* K2LiCrH6 (space group P-3m1, trigonal): MACE-MPA-0 (machine-learned potential) formation energy -0.26 eV per atom